Computed values

porous organosilicate glass (SiCOH) with two methyl groups to three Si (modelled as Si27C18O45H54), reaction Si-CH3 + H2S → Si-SH + CH4 of one molecule with one Si-CH3 bond, at one 1.84 Å bond picked for a low product, with the attacked Si bonded to 3 O and 1 C, and the leaving C to 3 H and 1 Si at angles of 109°, 111° and 113° to the bond, with the molecule beside it, before it reacts; r²SCAN+rVV10 (remark: the glass is a bond-switching model); distance of the departing carbon atom from the attacked silicon atom: 1.84 angstrom; internuclear distance r between the attacked silicon and the sulfur of the attacking molecule: 4.33 angstrom; S(molecule)–H(transferred) distance: 1.35 angstrom; leaving C–transferred H separation: 3.03 angstrom